Computed values

SnCuLu (space group P6₃mc); r2SCAN meta-GGA; Bader volume averaged over Lu sites 15.6 Å³; Bader volume averaged over Cu sites 17.8 Å³; Bader volume averaged over Sn sites 27.8 Å³
PuMgO₄ (space group P2₁/c); r2SCAN meta-GGA; valence band effective density of states Nv at room temperature 1.3e+20 cm⁻³; ΔE to next VB (same spin) 0.06 eV; magnitude of the VBM offset between spin channels 0.89 eV